Computed values

With PBE, we obtain for the NiMoSi(110) surface (F-43m, No. 216) (5.9-Å-thick slab) an average distance from each atom to its closest neighbor of 2.378 Å, an extent of the slab's atomic coordinates along the surface normal of 4.055 Å and a shortest interatomic distance of 2.328 Å.
Calculations on the Al2InAsSb2(010) surface (Cm, No. 8) (4.4-Å-thick slab) with r²SCAN yield an average distance from each atom to its closest neighbor of 2.519 Å, an extent of the slab's atomic coordinates along the surface normal of 2.949 Å and a shortest interatomic distance of 2.389 Å.
Calculations on the rock-salt strontium oxide(001) surface (13.0-Å-thick slab) with PBE yield an average distance from each atom to its closest neighbor of 2.542 Å, an extent of the slab's atomic coordinates along the surface normal of 10.35 Å and a shortest interatomic distance of 2.510 Å.
Calculations on an ultrathin sheet of WNbS4 (Pmma, No. 51) (2 layers thick) with r²SCAN+D3(BJ) yield an average distance from each atom to its closest neighbor of 2.417 Å, a vertical height h between the lowest and highest atoms of 9.247 Å and an average interlayer distance d of 6.120 Å.
With PBE, we obtain for the B27 titanium monosilicide(100) surface (9.8-Å-thick slab) an average distance from each atom to its closest neighbor of 2.462 Å, an extent of the slab's atomic coordinates along the surface normal of 8.155 Å and a shortest interatomic distance of 2.383 Å.
Calculations on the β-germanium nitride(0001) surface (6.2-Å-thick slab) with PBEsol yield an average distance from each atom to its closest neighbor of 1.783 Å, an extent of the slab's atomic coordinates along the surface normal of 5.259 Å and a shortest interatomic distance of 1.732 Å.
Calculations on the β-NaFeO2-type lithium indium diselenide(010) surface (4.3-Å-thick slab) with PBE yield an average distance from each atom to its closest neighbor of 2.503 Å, an extent of the slab's atomic coordinates along the surface normal of 2.755 Å and a shortest interatomic distance of 2.468 Å.
With PBE, we obtain for the Ru2GeSi(001) surface (P21, No. 4) (14.5-Å-thick slab) an average distance from each atom to its closest neighbor of 2.415 Å, an extent of the slab's atomic coordinates along the surface normal of 13.57 Å and a shortest interatomic distance of 2.335 Å.
With rev-vdW-DF2, we obtain for an ultrathin sheet of thallium iodide (Cmcm, No. 63) (2 layers thick) an average distance from each atom to its closest neighbor of 3.308 Å, a vertical height h between the lowest and highest atoms of 10.08 Å and an average interlayer distance d of 6.474 Å.
With PBEsol, we obtain for the (110) surface of InN (F-43m) (3.5 Å film) an average distance from each atom to its closest neighbor of 2.042 Å, an extent of the slab's atomic coordinates along the surface normal of 1.805 Å and a shortest interatomic distance of 2.042 Å.
With PBE, we obtain for the (11-20) surface of HfNbN2 (P-6m2) (7.6 Å film) an average distance from each atom to its closest neighbor of 2.128 Å, an extent of the slab's atomic coordinates along the surface normal of 6.089 Å and a shortest interatomic distance of 2.027 Å.
Calculations on the baddeleyite-type titanium dioxide(001) surface (P21/c, No. 14) (5.0-Å-thick slab) with PBE yield an average distance from each atom to its closest neighbor of 1.822 Å, an extent of the slab's atomic coordinates along the surface normal of 4.223 Å and a shortest interatomic distance of 1.790 Å.
Calculations on the Li2ClF(110) surface (P4/mmm, No. 123) (7.1-Å-thick slab) with r²SCAN yield an average distance from each atom to its closest neighbor of 2.127 Å, an extent of the slab's atomic coordinates along the surface normal of 5.287 Å and a shortest interatomic distance of 1.884 Å.
Calculations on the Ga2Hf(001) surface (I41/amd, No. 141) (6.3-Å-thick slab) with PBEsol yield an average distance from each atom to its closest neighbor of 2.785 Å, an extent of the slab's atomic coordinates along the surface normal of 4.449 Å and a shortest interatomic distance of 2.750 Å.
Calculations on an ultrathin sheet of WTeSe (C2/m, No. 12) (1L) with PBE+D3(BJ) yield an average distance from each atom to its closest neighbor of 2.597 Å, a vertical height h between the lowest and highest atoms of 3.790 Å, an a of 3.389 Å and a b-axis length of 5.845 Å.
Calculations on the MoW(010) surface (Cmmm, No. 65) (8.9-Å-thick slab) with PBEsol yield an average distance from each atom to its closest neighbor of 2.655 Å, an extent of the slab's atomic coordinates along the surface normal of 6.522 Å and a shortest interatomic distance of 2.650 Å.
Calculations on the 2H-silver cobalt oxide(11-20) surface (7.2-Å-thick slab) with PBE yield an average distance from each atom to its closest neighbor of 1.931 Å, an extent of the slab's atomic coordinates along the surface normal of 5.750 Å and a shortest interatomic distance of 1.839 Å.
With PBEsol, we obtain for the Cu5Ni(010) surface (C2/m, No. 12) (11.3-Å-thick slab) an average distance from each atom to its closest neighbor of 2.471 Å, an extent of the slab's atomic coordinates along the surface normal of 9.942 Å and a shortest interatomic distance of 2.444 Å.
Calculations on the trigonal tellurium(0001) surface (6.0-Å-thick slab) with PBE (remark: doubtful) yield an average distance from each atom to its closest neighbor of 3.090 Å and a shortest interatomic distance of 3.090 Å.
Calculations on the ullmannite-type PdSbS(001) surface (6.3-Å-thick slab) with PBE yield an average distance from each atom to its closest neighbor of 2.474 Å, an extent of the slab's atomic coordinates along the surface normal of 4.607 Å and a shortest interatomic distance of 2.468 Å.
With PBEsol, we obtain for the cobalt monoboride(010) surface (Pnma, No. 62) (9.1-Å-thick slab) an average distance from each atom to its closest neighbor of 1.932 Å, an extent of the slab's atomic coordinates along the surface normal of 7.536 Å and a shortest interatomic distance of 1.802 Å.
Calculations on the VTa5C6(100) surface (C2/m, No. 12) (13.2-Å-thick slab) with LDA yield an average distance from each atom to its closest neighbor of 2.119 Å, an extent of the slab's atomic coordinates along the surface normal of 11.05 Å and a shortest interatomic distance of 2.027 Å.
With PBE, we obtain for the wolframite-type manganese molybdate(001) surface (P2/c, No. 13) (7.5-Å-thick slab) (remark: not the ground state) an average distance from each atom to its closest neighbor of 1.840 Å, an extent of the slab's atomic coordinates along the surface normal of 7.024 Å and a shortest interatomic distance of 1.757 Å.
With PBE, we obtain for the Pd2LaGe2(100) surface (I4/mmm, No. 139) (4.4-Å-thick slab) an average distance from each atom to its closest neighbor of 2.583 Å, an extent of the slab's atomic coordinates along the surface normal of 2.685 Å and a shortest interatomic distance of 2.508 Å.
With PBE, we obtain for the FeCo(100) surface (C2/m, No. 12) (12.7-Å-thick slab) an average distance from each atom to its closest neighbor of 2.419 Å, an extent of the slab's atomic coordinates along the surface normal of 11.31 Å and a shortest interatomic distance of 2.377 Å.
With PBEsol, we obtain for the MoNb(010) surface (Cmmm, No. 65) (9.1-Å-thick slab) an average distance from each atom to its closest neighbor of 2.706 Å, an extent of the slab's atomic coordinates along the surface normal of 6.831 Å and a shortest interatomic distance of 2.660 Å.
Calculations on a (10-11)-oriented surface of gray antimony (Sb) (7.2-Å-thick slab) with PBE yield an average distance from each atom to its closest neighbor of 2.969 Å, an extent of the slab's atomic coordinates along the surface normal of 5.235 Å and a shortest interatomic distance of 2.969 Å.
Calculations on the InSc2N3(10-10) surface (P-3m1, No. 164) (14.0-Å-thick slab) with PBEsol yield an average distance from each atom to its closest neighbor of 2.142 Å, an extent of the slab's atomic coordinates along the surface normal of 12.85 Å and a shortest interatomic distance of 1.985 Å.
With PBEsol, we obtain for the Ti3Zn2O8(0001) surface (R-3m, No. 166) (4.7-Å-thick slab) an average distance from each atom to its closest neighbor of 1.907 Å, an extent of the slab's atomic coordinates along the surface normal of 2.817 Å and a shortest interatomic distance of 1.871 Å.
Calculations on the (100) surface of HfTiO4 (Pmn21) (7.8 Å film) with PBE yield an average distance from each atom to its closest neighbor of 1.854 Å, an extent of the slab's atomic coordinates along the surface normal of 6.236 Å and a shortest interatomic distance of 1.796 Å.
Calculations on the TiMoC2(11-20) surface (P-6m2, No. 187) (3.6-Å-thick slab) with PBEsol yield an average distance from each atom to its closest neighbor of 1.984 Å, an extent of the slab's atomic coordinates along the surface normal of 2.111 Å and a shortest interatomic distance of 1.931 Å.
Calculations on the Mg3SSe2(11-20) surface (P3m1, No. 156) (6.2-Å-thick slab) with r²SCAN yield an average distance from each atom to its closest neighbor of 2.448 Å, an extent of the slab's atomic coordinates along the surface normal of 4.454 Å and a shortest interatomic distance of 2.356 Å.